compound, space group, method, result
CS2, Pnma, HSE06+D3, electron effective mass m* 1.53 m₀
MgGeH₆, R3̄, SevenNet-l3i5 (machine-learned potential), "elastic tensor component C44 19.50 GPa; Poisson's ratio (Voigt–Reuss–Hill average) 0.189; longitudinal sound speed in the polycrystalline material 4.449 km/s; speed of sound (shear waves, polycrystal) 2.754 km/s; elastic Debye temperature θ_D 412.3 K"
Mg₄Ta₂Pd₃Ir₃, P4/mmm, r²SCAN, DOS near E_F (about ±0.4 eV) 0.515 states/eV per atom
ZrTiTa₂Nb₄Ge₄, Pmm2, PBEsol, volume 17.0 Å^3/atom